Calculated properties

DFT-PBEsol predicts that a neutral Mg-on-Pd antisite in MgLaPdSi2 [I-4m2] (25-atom cell) has an average DOS within approximately ±0.4 eV of the Fermi level of 0.298 states/eV per atom. revTPSS predicts that a neutral Pa vacancy in Pa3P4 [I-43d] (28-atom cell) has an average DOS within approximately ±0.4 eV of the Fermi level of 1.119 states/eV per atom.